Simulation summary

GGA-PBE predicts that orthorhombic Nb2O5 in Cmmm ([100] axis strained uniaxially by +2.4%) has a strain energy per atom of 5.385 meV atom⁻¹ and a σ (uniaxial, tension positive) of 5.120 GPa. MACE-MPA-0 (machine-learned potential) predicts that monoclinic ordered Zr0.125Ti0.875N in P2/m ([001] axis strained uniaxially by +1.2%) has a strain energy per atom of 1.406 meV atom⁻¹ and a σ (uniaxial, tension positive) of 3.783 GPa. MACE-MPA-0+D3(BJ) (machine-learned potential) gives rhombohedral ordered Sc0.8Al0.2N in R-3m ((0001)-plane biaxial strain: +1%) a strain energy per atom of 3.506 meV atom⁻¹ and a mean in-plane stress σ∥ (positive = tensile) of 5.159 GPa. GFN1-xTB (tight binding) gives Ga5AlN6 in Cm (+1.2% biaxial strain in the (001) plane) a strain energy per atom of 2.418 meV atom⁻¹ and a mean in-plane stress σ∥ (positive = tensile) of 2.465 GPa. PET-MAD-S 1.6 (machine-learned potential) gives orthorhombic GeMoSi7W3 in Pmm2 (under +0.75% shear between [001] and [010]) a strain energy per atom of 0.395 meV atom⁻¹ and a σ_shear of 1.271 GPa. PET-OMat-S (machine-learned potential) gives rhombohedral FeLuNiO4 in R3m ((0001)-plane biaxial strain: -1%) a strain energy per atom of 1.985 meV atom⁻¹ and a mean in-plane stress σ∥ (positive = tensile) of -2.616 GPa. GGA-PBEsol gives cubic F3In in Pm-3m ((001)-plane biaxial strain: -2.4%) a strain energy per atom of 18.60 meV atom⁻¹ and a mean in-plane stress σ∥ (positive = tensile) of -7.058 GPa. PET-MAD-S 1.6+D3(BJ) (machine-learned potential) predicts that WMoS3Te in P3m1 (+3% biaxial strain in the (0001) plane) has a strain energy per atom of 25.21 meV atom⁻¹ and a mean in-plane stress σ∥ (positive = tensile) of 6.565 GPa.